{"formula": "orthorhombic Y4N2Te3", "sg": "Pnma, No. 62", "xc": "DFT-r2SCAN", "crystallographic density D_x [g/cm^3]": 5.53, "energy relative to competing phases [meV atom⁻¹]": 20, "atomisation energy per atom [eV per atom]": 5.45}
{"formula": "monoclinic YHf2Ta6N10", "sg": "Pm, No. 6", "xc": "DFT-PBEsol", "crystallographic density D_x [g/cm^3]": 12.61, "energy relative to competing phases [meV atom⁻¹]": 105, "density of states at the Fermi energy [per eV per atom]": 0.17}
{"formula": "KNi2B2", "sg": "Cmcm", "xc": "DFT-r2SCAN", "crystallographic density D_x [g/cm^3]": 3.59, "atomisation energy per atom [eV per atom]": 4.72, "density of states at the Fermi energy [per eV per atom]": 0.255}
{"formula": "triclinic Sc2HfO5", "sg": "P-1, No. 2", "xc": "DFT-r2SCAN", "crystallographic density D_x [g/cm^3]": 6.23, "energy relative to competing phases [meV atom⁻¹]": 38, "atomisation energy per atom [eV per atom]": 7.38}
{"formula": "tetragonal ZnSiAs2", "sg": "P-42c, No. 112", "experiment": "ZnSiAs2 (I-42d): density = 4.72 g/cm³ (X-ray)", "xc": "DFT-r2SCAN", "crystallographic density D_x [g/cm^3]": 4.71, "atomisation energy per atom [eV per atom]": 3.23}
{"formula": "rhombohedral Ga15Al16Si2As31", "sg": "R3m, No. 160", "xc": "HSEsol", "crystallographic density D_x [g/cm^3]": 4.46, "energy relative to competing phases [meV atom⁻¹]": 29}
{"formula": "rhombohedral KHf2TiN4", "sg": "R-3m, No. 166", "xc": "DFT-r2SCAN", "crystallographic density D_x [g/cm^3]": 8.19, "atomisation energy per atom [eV per atom]": 6.29, "density of states at the Fermi energy [per eV per atom]": 0.265}
{"formula": "monoclinic LiSr2BiSe", "sg": "P2_1/m, No. 11", "xc": "DFT-r2SCAN", "crystallographic density D_x [g/cm^3]": 5.21, "energy relative to competing phases [meV atom⁻¹]": 84, "atomisation energy per atom [eV per atom]": 3.47}